Within r2SCAN+D4, the (0001) facet of niobium monohydride in R$\bar{3}$m, No. 166 is found to have a work function of 4.11 eV. Within DFT-r2SCAN, the (210) facet of InRh$_2$Y in Fm$\bar{3}$m, No. 225 is found to have a work function of 3.50 eV. Within DFT-PBEsol, the (112) facet of CuHfSi$_2$ in P4/nmm, No. 129 is found to have a work function of 4.48 eV. The (011) facet of AgCsTe$_3$Y in Cmcm, No. 63 was studied in r2SCAN+rVV10, where its work function equals 5.25 eV. Within DFT-PBEsol, the (210) surface of Mo2TcGe in P42/mmc is found to have a work function of 4.46 eV. Within DFT-r2SCAN, the (110) facet of ErIrRuZr in F$\bar{4}$3m, No. 216 is found to have a work function of 3.93 eV. Within DFT-r2SCAN, the (001) facet of Ge$_2$Mg$_2$PdZn in P$\bar{4}$m2, No. 115 is found to have a work function of 4.05 eV. The (10-10) surface of Ba2Ge in P-62m was studied in DFT-r2SCAN, where its work function equals 1.89 eV. Within r2SCAN+rVV10, the (001) facet of GeLi$_4$Pd$_2$Te in P$\bar{4}$m2, No. 115 is found to have a work function of 3.94 eV. The (132) surface of ZrNiAl2 in Cmcm (no spin) was studied in r2SCAN+rVV10, where its work function equals 4.36 eV. Within DFT-r2SCAN, the (0001) facet of NOsW$_2$ in P6$_3$/mmc, No. 194 is found to have a work function of 5.76 eV. Within r2SCAN+rVV10, the (112) facet of Te$_2$Y in P4/nmm, No. 129 is found to have a work function of 4.02 eV. Within DFT-PBEsol, the (10$\bar{1}$2) facet of BeSiY in P6$_3$/mmc, No. 194 is found to have a work function of 3.42 eV. Within DFT-r2SCAN, the (110) facet of Cu$_2$LiS$_2$ in I$\bar{4}$2d, No. 122 is found to have a work function of 5.01 eV. The (110) surface of BaRu2Si2 in Fddd was studied in DFT-r2SCAN, where its work function equals 3.82 eV. The (100) facet of Ge$_3$La$_4$ in I$\bar{4}$3d, No. 220 was studied in DFT-r2SCAN, where its work function equals 1.99 eV. Within DFT-r2SCAN, the (101) facet of Au$_5$Sc$_4$Zr in P4/m, No. 83 is found to have a work function of 3.42 eV. The (001) facet of Cu$_2$Nb$_3$Ti$_2$ in I4/mmm, No. 139 was studied in DFT-r2SCAN, where its work function equals 4.54 eV. Within DFT-r2SCAN, the (01-12) surface of Hg2In4Pb3 in P-3m1 is found to have a work function of 3.90 eV. The (210) surface of BaIrP in P213 was studied in r2SCAN+rVV10, where its work function equals 3.05 eV. Within DFT-r2SCAN, the (11$\bar{2}$0) facet of tungsten monoboride in P$\bar{6}$m2, No. 187 is found to have a work function of 4.07 eV. Within DFT-r2SCAN, the (211) facet of NbRhTa$_2$ in Fm$\bar{3}$m, No. 225 is found to have a work function of 3.88 eV. The (211) facet of MoSi$_3$Tc$_4$ in I4/mcm, No. 140 was studied in DFT-r2SCAN, where its work function equals 4.63 eV. Within DFT-PBEsol, the (110) facet of InReSc$_2$Ti$_2$ in P4/mmm, No. 123 is found to have a work function of 3.99 eV.